Relaxed structures from a DFT study of these cases:
- an O vacancy with added 2 F near the interface of amorphous La2O3 on amorphous HfO2
- an O vacancy near the interface of amorphous La2O3 on amorphous HfO2

They can include metastable forms and reference structures, such as a clean host or a free molecule. Learned potentials proposed many of the starting structures, and made any amorphous part.

A periodic cell (F2Hf40La36O133), relaxed in HSE06:
211
Lattice="11 0 0 0 11 0 0 0 24.8596" pbc="T T T"
La 1.966 9.151 0.122
O 4.433 6.176 0.286
O 8.296 2.177 0.365
La 1.206 4.653 0.362
Hf 9.644 7.099 0.357
O 0.563 7.367 0.866
La 7.591 10.555 0.939
O 0.712 10.815 0.902
La 4.352 1.954 1.112
O 0.294 2.996 1.5
La 7.553 4.345 1.524
O 8.851 8.505 1.458
O 5.894 8.623 1.559
O 9.48 5.61 1.724
O 2.874 8.523 2.054
O 5.985 0.625 2.254
O 3.623 3.813 2.338
La 3.974 6.008 2.843
La 0.692 0.778 3.001
O 6.306 5.732 3.009
O 3.21 0.833 3.122
La 4.517 9.789 3.206
La 0.699 7.975 3.293
La 7.642 7.707 3.422
O 9.43 0.181 3.456
O 8.083 3.462 3.566
La 10.553 4.263 3.699
O 1.483 5.9 3.741
La 7.465 1.225 4.079
O 0.906 2.575 4.545
La 3.393 2.775 4.513
O 9.681 7.872 4.466
O 6.552 9.437 4.455
O 1.044 10 4.479
O 3.853 8.192 4.946
O 4.171 4.941 5.011
O 5.684 2.283 5.27
La 6.486 4.537 5.307
O 7.25 6.713 5.739
La 9.807 10.067 5.697
O 9.983 4.373 5.855
O 8.367 0.859 6.237
La 2.608 10.549 6.223
La 2.515 6.481 6.276
La 5.639 8.31 6.486
La 9.508 6.558 6.63
O 0.561 7.631 6.591
O 2.715 1.988 6.724
La 0.404 2.671 6.927
O 5.049 10.551 7.078
O 0.497 10.914 7.17
La 6.586 1.35 7.548
O 6.269 3.811 7.706
O 1.58 4.562 7.667
O 9.03 8.793 7.682
O 4.136 5.948 7.823
O 2.963 8.834 7.752
La 3.826 3.598 8.137
La 0.591 8.924 8.523
O 9.523 5.798 8.855
O 5.795 8.071 8.993
La 4.409 10.043 9.298
O 0.356 2.404 9.414
O 4.388 1.499 9.485
O 7.865 2.283 9.494
La 7.664 4.563 9.509
O 6.831 10.763 9.647
La 7.924 8.768 9.705
La 0.583 5.058 9.882
La 3.957 6.713 9.906
O 1.674 7.202 10.003
O 2.067 10.389 10.027
La 9.655 0.938 10.224
O 2.97 4.217 10.319
O 10.161 9.609 10.381
La 2.152 1.504 10.607
F 9.571 3.962 10.958
La 6.169 1.613 11.16
O 6.054 3.972 11.365
O 3.954 8.654 11.54
O 7.706 6.241 11.562
La 1.352 8.911 11.743
O 8.438 1.33 12.192
O 0.199 1.202 12.273
O 4.581 5.981 12.299
O 3.828 1.643 12.358
O 1.069 4.646 12.449
O 10.856 7.105 12.36
O 7.73 9.657 12.412
La 3.334 3.99 12.648
Hf 6.492 5.316 12.812
La 10.087 3.119 13.041
La 8.762 7.778 13.069
Hf 4.304 7.789 13.284
O 2.124 10.641 13.33
F 7.54 3.482 13.51
O 2.316 7.496 13.533
O 6.115 0.93 13.626
Hf 8.13 0.086 13.681
O 6.302 7.313 13.694
Hf 0.829 6.191 13.799
Hf 3.932 0.421 13.993
Hf 0.527 0.464 14.242
O 9.962 9.881 14.156
O 4.494 9.491 14.424
O 5.373 4.362 14.452
O 9.65 1.444 14.633
O 1.242 2.305 14.643
O 10.675 4.616 14.747
O 7.96 5.891 14.765
O 2.477 5.024 14.853
Hf 6.317 2.501 15.039
O 10.38 7.263 15.038
O 4.237 2.025 15.096
O 4.513 7.067 15.452
O 7.714 9.012 15.467
O 7.526 0.817 15.727
Hf 6.622 7.174 15.74
O 2.739 10.911 15.924
Hf 1.197 3.747 16.008
O 8.107 3.363 16.092
Hf 4.175 4.943 16.069
Hf 9.431 5.489 16.133
Hf 9.772 8.935 16.097
O 0.036 10.971 16.261
Hf 3.991 9.135 16.401
O 5.151 0.035 16.496
Hf 9.337 1.448 16.751
O 5.532 2.999 16.893
O 2.99 3.455 16.864
O 0.444 5.67 16.897
O 8.708 7.211 17.034
Hf 6.87 10.279 17.052
Hf 3.806 1.54 17.193
O 10.748 2.911 17.174
O 5.978 5.585 17.183
O 2.277 8.389 17.184
O 5.789 8.477 17.199
O 8.865 10.436 17.461
O 3.383 6.041 17.61
Hf 1.499 10.337 17.61
O 10.896 8.913 17.787
Hf 7.167 3.708 17.899
O 8.822 4.915 18.046
O 1.901 1.388 18.065
O 7.931 1.851 18.237
Hf 1.468 6.615 18.31
O 3.534 10.315 18.274
O 1.461 4.508 18.999
Hf 4.86 6.252 18.958
O 6.287 10.312 18.999
O 10.143 1.054 19.071
O 4.66 1.69 19.154
Hf 0.608 2.635 19.177
Hf 8.929 6.524 19.223
O 8.51 8.503 19.246
Hf 9.882 10.011 19.352
O 6.874 6.517 19.614
O 0.952 10.33 19.605
O 10.897 6.94 19.662
O 4.488 4.559 19.83
O 7.074 3.452 19.895
Hf 4.509 10.796 19.962
O 2.752 6.64 20.066
O 4.813 7.933 20.085
Hf 6.71 8.618 20.161
O 9.978 3.28 20.33
Hf 8.466 1.862 20.378
Hf 5.295 2.855 20.804
Hf 2.463 4.681 20.824
O 8.538 10.765 20.81
O 1.747 2.616 20.85
O 3.181 9.646 21.153
O 9.092 5.866 21.29
O 10.376 9.103 21.267
O 5.766 9.953 21.415
O 0.674 5.197 21.513
Hf 1.256 9.935 21.506
O 6.74 1.69 21.643
O 4.155 1.057 21.662
O 7.592 7.942 21.806
Hf 3.65 7.652 21.854
O 3.754 3.502 22.023
Hf 10.851 7.009 21.965
Hf 10.14 4.031 22.294
O 6.128 4.247 22.322
O 9.113 2.192 22.429
O 1.571 8.112 22.444
Hf 7.375 5.943 22.51
O 3.03 5.846 22.56
Hf 8.594 9.558 22.566
O 1.113 0.437 22.702
O 5.407 6.698 22.692
Hf 2.501 2.02 22.82
Hf 5.019 10.717 23.138
O 0.66 3.111 23.386
O 8.413 4.396 23.41
O 9.723 8.067 23.384
Hf 7.279 2.571 23.517
Hf 4.521 4.774 23.629
O 10.634 5.729 23.669
O 4.124 8.826 23.653
O 6.718 9.44 23.838
O 9.087 10.721 24.003
O 3.389 0.597 24.131
O 6.077 0.987 24.207
O 3.08 3.401 24.363
O 7.432 6.626 24.45
La 10.49 1.418 24.583
Hf 5.7 7.752 24.655
O 5.86 3.626 24.785

A periodic cell (F2Hf40La36O133), relaxed in HSE06:
211
Lattice="11 0 0 0 11 0 0 0 24.8596" pbc="T T T"
La 1.975 9.183 0.088
La 1.197 4.697 0.337
O 4.469 6.17 0.309
Hf 9.65 7.11 0.335
O 8.307 2.19 0.371
O 0.575 7.384 0.824
La 7.615 10.554 0.933
O 0.739 10.854 0.892
La 4.395 1.969 1.106
O 0.32 3.019 1.507
La 7.567 4.365 1.511
O 8.889 8.515 1.472
O 5.931 8.608 1.56
O 9.498 5.625 1.717
O 2.876 8.567 2.029
O 5.989 0.621 2.25
O 3.798 3.774 2.412
La 4.003 6.023 2.874
La 0.719 0.791 2.991
O 6.353 5.743 3.059
La 0.711 7.939 3.237
La 4.547 9.783 3.182
O 3.213 0.791 3.288
O 9.436 0.217 3.416
La 7.693 7.701 3.418
O 8.104 3.497 3.568
O 1.52 5.842 3.564
La 10.591 4.266 3.687
La 7.489 1.266 4.04
O 6.635 9.47 4.446
O 0.989 9.961 4.44
O 9.727 7.81 4.485
O 0.947 2.574 4.559
La 3.421 2.816 4.553
O 3.933 8.136 4.876
O 4.208 4.983 5.065
O 5.731 2.346 5.316
La 6.532 4.582 5.296
La 9.783 10.071 5.637
O 7.281 6.731 5.78
O 10.029 4.383 5.868
La 2.572 10.643 6.095
O 8.35 0.854 6.188
La 2.632 6.529 6.404
La 5.69 8.408 6.424
La 9.534 6.531 6.685
O 0.598 7.501 6.674
O 2.756 2.006 6.794
La 0.44 2.716 6.954
O 4.987 10.643 6.969
O 0.475 10.941 7.098
La 6.524 1.319 7.456
O 2.901 8.943 7.618
O 1.7 4.593 7.677
O 9.091 8.791 7.651
O 6.457 3.663 7.925
O 4.311 5.946 7.915
La 3.909 3.584 8.214
La 0.581 8.977 8.464
O 5.729 8.448 8.849
O 9.592 5.753 8.995
La 4.217 10.171 9.208
O 0.252 2.475 9.379
O 4.588 1.482 9.464
O 7.355 0.185 9.597
La 7.688 4.682 9.674
La 7.907 8.882 9.664
La 0.757 5.137 9.868
O 1.892 7.191 9.923
La 4.281 6.812 9.976
O 1.984 10.454 9.983
La 9.627 0.85 10.262
O 2.904 3.971 10.31
O 10.17 9.498 10.397
La 2.006 1.599 10.635
O 8.441 2.833 10.639
F 6.831 6.756 10.645
La 6.2 1.679 11.299
O 5.828 3.956 11.457
O 3.977 8.676 11.552
La 1.403 8.793 11.67
O 0.069 1.363 12.16
O 7.571 9.255 12.206
O 3.759 1.583 12.296
O 8.291 5.245 12.263
O 4.521 5.977 12.326
O 10.916 7.009 12.254
O 1.013 4.562 12.371
O 8.444 0.969 12.466
La 3.347 3.93 12.652
La 9.564 3.244 12.821
Hf 6.397 5.15 12.997
La 8.793 7.452 12.965
Hf 4.309 7.775 13.308
O 1.891 10.497 13.296
O 2.332 7.4 13.512
O 5.94 0.667 13.649
F 7.209 3.089 13.563
Hf 7.772 10.592 13.62
Hf 0.846 6.079 13.746
O 6.319 7.171 13.673
Hf 0.264 0.47 13.994
Hf 3.607 0.454 13.989
O 9.781 9.914 14.073
O 1.769 1.872 14.43
O 4.381 9.527 14.43
O 5.269 4.363 14.499
O 10.633 4.592 14.675
O 2.369 4.831 14.799
O 10.215 2.017 14.856
O 7.886 5.762 14.931
O 10.338 7.262 14.927
O 4.207 2.015 15.093
Hf 6.25 2.09 15.221
O 7.666 8.972 15.382
O 7.807 0.646 15.537
O 4.489 7.099 15.451
Hf 1.047 3.307 15.592
Hf 6.598 7.106 15.767
Hf 9.769 8.957 16.03
O 2.885 10.858 16.014
O 7.969 3.115 16.132
Hf 4.053 4.754 16.114
Hf 9.522 5.556 16.146
O 0.069 10.846 16.108
Hf 3.95 9.011 16.381
O 5.497 0.501 16.553
Hf 9.362 1.481 16.777
O 2.735 3.318 16.797
O 0.376 5.806 16.922
O 5.338 3.127 16.959
O 8.721 7.263 17.024
Hf 6.919 10.28 17.08
Hf 3.764 1.542 17.219
O 10.809 2.944 17.192
O 5.944 5.6 17.216
O 2.263 8.331 17.173
O 5.79 8.538 17.157
O 8.885 10.398 17.445
O 3.373 5.972 17.609
Hf 1.494 10.297 17.56
O 10.884 8.914 17.745
Hf 7.101 3.708 17.861
O 8.763 4.911 17.978
O 1.88 1.284 18.112
O 7.88 1.789 18.233
O 3.631 10.262 18.224
Hf 1.459 6.561 18.323
O 10.161 1.041 18.968
O 1.473 4.54 19.045
Hf 4.85 6.223 18.966
O 6.322 10.286 19.012
Hf 0.651 2.659 19.127
O 4.624 1.672 19.183
Hf 8.931 6.512 19.193
O 8.522 8.485 19.266
Hf 9.905 9.989 19.324
O 6.884 6.502 19.631
O 0.969 10.264 19.574
O 10.885 6.947 19.685
O 4.486 4.537 19.85
O 7.062 3.429 19.859
Hf 4.526 10.765 19.947
O 2.795 6.627 20.1
O 4.827 7.931 20.07
Hf 6.723 8.592 20.178
Hf 8.468 1.851 20.339
O 10.002 3.247 20.3
O 1.774 2.622 20.846
Hf 5.295 2.833 20.805
O 8.576 10.782 20.792
Hf 2.474 4.675 20.86
O 3.197 9.633 21.143
O 9.093 5.841 21.275
O 10.383 9.115 21.267
O 5.787 9.943 21.421
O 0.68 5.207 21.526
Hf 1.27 9.93 21.485
O 6.76 1.684 21.633
O 4.165 1.04 21.675
Hf 3.655 7.64 21.845
O 7.615 7.94 21.826
Hf 10.845 7.017 21.947
O 3.775 3.491 22.053
Hf 10.145 4.027 22.27
O 6.146 4.235 22.326
O 9.123 2.196 22.42
O 1.577 8.109 22.426
Hf 7.388 5.933 22.503
O 3.032 5.842 22.601
Hf 8.612 9.576 22.551
O 1.133 0.428 22.693
O 5.416 6.689 22.69
Hf 2.512 2.013 22.825
Hf 5.033 10.716 23.139
O 0.671 3.119 23.375
O 8.426 4.393 23.411
O 9.738 8.088 23.379
Hf 7.297 2.572 23.503
Hf 4.535 4.771 23.641
O 10.621 5.735 23.663
O 4.138 8.826 23.656
O 6.735 9.444 23.845
O 9.103 10.732 23.998
O 3.403 0.593 24.146
O 6.094 0.991 24.204
O 3.088 3.41 24.393
O 7.452 6.625 24.45
La 10.497 1.442 24.58
Hf 5.714 7.753 24.649
O 5.876 3.62 24.79

A periodic cell (F2Hf40La36O133, charge +4), relaxed in HSE06:
211
Lattice="11 0 0 0 11 0 0 0 24.8596" pbc="T T T"
La 1.984 9.307 0.04
Hf 9.609 7.19 0.244
La 1.165 4.858 0.271
O 4.393 6.202 0.284
O 8.248 2.225 0.383
O 0.538 7.52 0.672
La 7.572 10.585 0.897
La 4.487 2.022 1.008
O 0.785 10.966 0.961
La 7.603 4.409 1.349
O 5.955 8.622 1.524
O 8.925 8.583 1.463
O 0.226 3.094 1.551
O 9.494 5.713 1.659
O 2.833 8.613 2.03
O 5.96 0.643 2.328
O 3.994 3.602 2.571
La 3.9 5.908 2.696
O 1.436 5.666 2.86
O 6.295 5.743 2.905
La 0.65 7.897 3.038
La 0.768 0.724 3.078
La 4.602 9.725 3.192
La 7.708 7.666 3.275
O 9.451 0.279 3.435
La 10.639 4.192 3.411
O 8.162 3.581 3.552
O 3.151 0.547 3.84
La 7.546 1.34 4.019
O 9.73 7.694 4.438
O 0.888 9.811 4.386
O 6.735 9.403 4.456
O 0.888 2.648 4.623
La 3.396 2.724 4.666
La 6.375 4.63 4.973
O 4.033 5.089 4.982
O 3.945 8.301 5.041
La 9.748 9.999 5.534
O 5.783 2.429 5.551
O 7.292 6.577 5.621
La 2.669 10.287 6.008
O 8.482 0.894 6.159
O 9.669 3.986 6.39
La 5.906 8.36 6.457
La 2.747 6.394 6.562
La 9.406 6.667 6.638
O 0.597 7.318 6.695
O 2.761 1.705 6.787
O 8.539 3.983 6.957
O 0.518 10.688 7.045
La 0.539 2.14 7.075
O 5.098 10.439 7.111
O 8.542 8.744 7.322
La 6.645 1.074 7.448
O 1.594 4.313 7.719
O 3.035 8.547 7.786
O 4.314 5.506 8.043
La 3.722 3.27 8.393
La 0.739 8.779 8.533
F 6.361 3.145 8.709
O 9.226 6.452 8.973
O 5.863 8.053 9.074
La 4.309 9.882 9.318
O 0.469 2.031 9.381
O 7.421 0.249 9.539
O 4.348 1.229 9.63
La 8.065 8.61 9.611
La 7.842 4.816 9.842
La 0.669 4.858 10.011
O 1.775 6.992 10.022
O 2.081 10.18 10.01
La 4.082 6.561 10.051
O 10.202 9.506 10.224
La 9.63 0.758 10.347
O 2.838 3.89 10.454
O 9.552 3.726 10.664
La 2.09 1.249 10.897
La 6.053 1.676 11.253
O 6.102 3.994 11.426
O 3.923 8.524 11.559
O 7.682 6.225 11.671
La 1.366 8.757 11.786
O 8.311 1.408 12.18
O 0.057 1.121 12.293
O 7.823 9.721 12.317
O 3.873 1.633 12.416
O 4.503 5.888 12.396
O 10.801 7.09 12.394
O 1 4.64 12.471
La 9.952 3.154 12.941
La 3.218 3.886 12.863
Hf 6.433 5.301 12.971
La 8.709 7.812 13.123
O 2.093 10.722 13.198
Hf 4.241 7.721 13.361
O 6.072 0.892 13.646
F 7.461 3.455 13.58
O 2.237 7.484 13.607
Hf 8.103 0.125 13.679
O 6.246 7.316 13.72
Hf 0.738 6.175 13.873
Hf 3.896 0.385 14.066
O 9.918 9.875 14.198
Hf 0.488 0.474 14.277
O 4.41 9.445 14.43
O 5.301 4.349 14.508
O 9.611 1.457 14.606
O 1.243 2.321 14.586
O 10.584 4.58 14.743
O 7.86 5.854 14.769
O 2.401 5.029 14.896
O 4.154 2.059 15.092
Hf 6.25 2.476 15.088
O 10.279 7.241 15.052
O 4.459 7.048 15.488
O 7.635 9.023 15.453
O 7.483 0.835 15.724
Hf 6.579 7.181 15.793
O 2.619 10.884 15.85
Hf 1.119 3.723 16.008
O 8.038 3.378 16.118
Hf 4.116 4.932 16.141
Hf 9.345 5.437 16.141
Hf 9.685 8.932 16.113
O 10.96 0.025 16.285
O 5.065 0.053 16.399
Hf 3.913 9.108 16.413
Hf 9.276 1.459 16.761
O 5.451 3.006 16.92
O 2.907 3.458 16.892
O 0.372 5.666 16.883
O 8.586 7.186 17.016
Hf 6.787 10.308 17.036
Hf 3.736 1.554 17.205
O 10.673 2.931 17.179
O 5.913 5.586 17.228
O 2.208 8.386 17.206
O 5.721 8.496 17.211
O 8.783 10.435 17.447
O 3.321 6.048 17.642
Hf 1.427 10.348 17.596
O 10.825 8.923 17.778
Hf 7.095 3.72 17.923
O 1.831 1.401 18.041
O 8.759 4.91 18.069
O 7.846 1.85 18.238
O 3.48 10.362 18.219
Hf 1.397 6.604 18.305
O 10.063 1.077 19.043
O 1.397 4.515 19.012
Hf 4.799 6.26 18.99
O 6.206 10.342 18.973
O 4.583 1.707 19.152
Hf 0.553 2.639 19.181
Hf 8.853 6.535 19.216
O 8.444 8.514 19.225
Hf 9.814 10.03 19.327
O 0.886 10.383 19.582
O 6.812 6.521 19.659
O 10.829 6.956 19.66
O 7.01 3.451 19.911
O 4.418 4.563 19.854
Hf 4.433 10.809 19.945
O 2.691 6.649 20.086
O 4.748 7.964 20.075
Hf 6.648 8.646 20.14
Hf 8.405 1.873 20.348
O 9.923 3.282 20.332
Hf 5.222 2.856 20.803
Hf 2.401 4.687 20.828
O 8.463 10.788 20.78
O 1.689 2.621 20.868
O 3.109 9.665 21.119
O 10.322 9.149 21.23
O 9.036 5.874 21.277
O 5.707 9.983 21.391
O 0.616 5.217 21.511
Hf 1.192 9.984 21.483
O 4.089 1.075 21.659
O 6.674 1.687 21.653
Hf 3.567 7.681 21.825
O 7.526 7.985 21.797
Hf 10.804 7.046 21.897
O 3.697 3.519 22.052
Hf 10.089 4.051 22.278
O 6.091 4.258 22.309
O 9.059 2.211 22.435
O 1.51 8.158 22.416
Hf 7.326 5.972 22.466
Hf 8.537 9.613 22.527
O 2.955 5.874 22.587
O 5.349 6.71 22.684
O 1.094 0.434 22.764
Hf 2.439 2.052 22.849
Hf 5.001 10.763 23.107
O 9.647 8.095 23.295
O 0.611 3.142 23.394
O 8.361 4.428 23.427
Hf 7.252 2.601 23.459
Hf 4.471 4.817 23.585
O 10.57 5.774 23.644
O 4.1 8.877 23.626
O 6.691 9.486 23.822
O 9.093 10.731 24.001
O 3.391 0.636 24.15
O 6.074 1.015 24.218
O 3.043 3.473 24.427
O 7.406 6.666 24.432
La 10.452 1.47 24.613
Hf 5.664 7.786 24.605
O 5.832 3.668 24.763

A periodic cell (F2Hf40La36O133, charge +4, net moment 2 μB), relaxed in HSE06:
211
Lattice="11 0 0 0 11 0 0 0 24.8596" pbc="T T T"
La 1.969 9.254 0.049
Hf 9.595 7.162 0.249
La 1.158 4.814 0.297
O 4.398 6.196 0.285
O 8.24 2.222 0.384
O 0.527 7.469 0.704
La 7.56 10.583 0.888
O 0.778 10.93 0.945
La 4.453 2.021 1.023
La 7.557 4.391 1.358
O 8.907 8.571 1.446
O 5.928 8.608 1.528
O 0.197 3.085 1.565
O 9.439 5.704 1.69
O 2.831 8.549 2.037
O 5.953 0.657 2.323
O 3.899 3.66 2.511
La 3.882 5.986 2.698
La 0.73 0.714 3.048
O 1.401 5.649 2.972
O 6.266 5.728 2.95
La 0.626 7.876 3.07
La 4.57 9.751 3.178
La 7.682 7.683 3.26
O 9.41 0.242 3.377
La 10.553 4.201 3.434
O 8.074 3.549 3.556
O 3.129 0.634 3.767
La 7.561 1.277 3.995
O 9.692 7.705 4.443
O 6.729 9.453 4.42
O 0.885 9.82 4.377
O 0.803 2.637 4.597
La 3.184 2.861 4.581
La 6.361 4.656 4.997
O 4.026 5.115 4.97
O 3.962 8.348 5.006
La 9.748 9.978 5.55
O 5.644 2.496 5.614
O 7.203 6.575 5.559
La 2.657 10.368 5.994
O 8.469 0.885 6.131
O 9.689 4.04 6.293
La 5.894 8.415 6.437
La 2.728 6.412 6.589
La 9.377 6.633 6.644
O 2.742 1.741 6.711
O 0.576 7.304 6.719
O 8.579 4.073 6.991
O 0.505 10.704 7.039
La 0.495 2.197 7.087
O 5.13 10.513 7.095
O 8.467 8.761 7.285
La 6.742 1.036 7.545
O 1.636 4.297 7.73
O 3.031 8.612 7.728
O 4.333 5.504 8.032
La 3.726 3.266 8.348
La 0.745 8.789 8.512
F 6.384 3.126 8.716
O 9.173 6.51 8.969
O 5.847 8.065 9.057
La 4.297 9.879 9.31
O 0.482 2.023 9.391
O 7.462 0.232 9.547
O 4.371 1.214 9.636
La 8.066 8.588 9.6
La 7.881 4.807 9.83
La 0.731 4.845 10.001
O 1.831 6.989 9.991
O 2.086 10.185 10.011
La 4.138 6.539 10.055
O 10.214 9.482 10.228
La 9.679 0.725 10.38
O 2.868 3.869 10.457
O 9.598 3.754 10.671
La 2.121 1.26 10.895
La 6.06 1.688 11.269
O 6.124 3.997 11.424
O 3.945 8.519 11.555
O 7.689 6.231 11.661
La 1.395 8.745 11.772
O 8.329 1.413 12.181
O 0.082 1.12 12.304
O 7.842 9.728 12.322
O 3.895 1.635 12.425
O 4.524 5.885 12.405
O 10.826 7.088 12.393
O 1.031 4.642 12.479
La 9.976 3.158 12.939
La 3.238 3.887 12.874
Hf 6.456 5.303 12.971
La 8.73 7.816 13.111
O 2.113 10.719 13.201
Hf 4.26 7.721 13.361
F 7.477 3.455 13.581
O 2.257 7.484 13.608
Hf 8.118 0.131 13.684
O 6.088 0.895 13.651
O 6.265 7.32 13.721
Hf 0.757 6.176 13.876
Hf 3.91 0.383 14.073
O 9.933 9.876 14.203
Hf 0.509 0.47 14.285
O 4.426 9.443 14.434
O 5.318 4.35 14.513
O 9.628 1.457 14.611
O 1.258 2.32 14.596
O 10.599 4.58 14.745
O 7.874 5.852 14.766
O 2.414 5.03 14.906
O 4.166 2.059 15.097
Hf 6.263 2.479 15.093
O 10.29 7.241 15.05
O 4.475 7.046 15.489
O 7.647 9.025 15.456
O 7.495 0.836 15.729
Hf 6.596 7.183 15.792
O 2.625 10.883 15.851
Hf 1.131 3.723 16.015
O 8.049 3.38 16.121
Hf 4.13 4.931 16.145
Hf 9.354 5.433 16.141
Hf 9.694 8.928 16.112
O 10.969 0.022 16.292
O 5.073 0.05 16.402
Hf 3.925 9.103 16.415
Hf 9.289 1.455 16.762
O 5.463 3.005 16.926
O 2.919 3.457 16.898
O 0.379 5.666 16.887
O 8.592 7.182 17.014
Hf 6.796 10.307 17.04
Hf 3.743 1.553 17.208
O 10.681 2.929 17.183
O 5.925 5.586 17.236
O 2.216 8.382 17.205
O 5.733 8.495 17.212
O 8.793 10.432 17.451
O 3.329 6.048 17.646
Hf 1.436 10.342 17.599
O 10.833 8.914 17.78
Hf 7.107 3.717 17.928
O 1.838 1.397 18.047
O 8.77 4.908 18.072
O 7.858 1.848 18.241
O 3.487 10.355 18.22
Hf 1.403 6.606 18.307
O 1.399 4.513 19.014
Hf 4.809 6.255 18.993
O 6.213 10.339 18.978
O 10.07 1.071 19.053
O 4.589 1.7 19.154
Hf 0.554 2.635 19.184
Hf 8.861 6.531 19.221
O 8.446 8.508 19.226
Hf 9.819 10.023 19.328
O 0.891 10.371 19.585
O 6.82 6.512 19.678
O 10.835 6.951 19.666
O 7.014 3.447 19.916
O 4.421 4.559 19.855
Hf 4.437 10.802 19.947
O 2.692 6.648 20.089
O 4.752 7.963 20.07
Hf 6.653 8.644 20.146
O 9.923 3.278 20.337
Hf 8.407 1.866 20.352
Hf 5.222 2.851 20.803
Hf 2.402 4.683 20.828
O 8.466 10.778 20.783
O 1.687 2.618 20.87
O 3.11 9.658 21.122
O 10.323 9.139 21.234
O 9.042 5.872 21.283
O 5.705 9.976 21.396
O 0.618 5.209 21.52
Hf 1.193 9.976 21.487
O 4.087 1.069 21.66
O 6.673 1.681 21.653
Hf 3.569 7.676 21.822
O 7.533 7.98 21.804
Hf 10.807 7.036 21.907
O 3.695 3.512 22.049
Hf 10.086 4.044 22.284
O 6.082 4.251 22.311
O 9.058 2.203 22.441
O 1.512 8.151 22.426
Hf 7.32 5.961 22.457
Hf 8.546 9.601 22.527
O 2.957 5.87 22.585
O 5.347 6.708 22.679
O 1.084 0.433 22.755
Hf 2.435 2.044 22.845
Hf 4.991 10.758 23.111
O 9.665 8.095 23.313
O 0.603 3.133 23.403
O 8.352 4.42 23.42
Hf 7.244 2.591 23.46
Hf 4.463 4.81 23.586
O 4.091 8.869 23.631
O 10.566 5.756 23.657
O 6.684 9.478 23.823
O 9.078 10.732 24
O 3.381 0.632 24.151
O 6.062 1.009 24.221
O 3.032 3.462 24.417
O 7.401 6.655 24.426
La 10.444 1.456 24.605
Hf 5.662 7.782 24.597
O 5.817 3.653 24.762
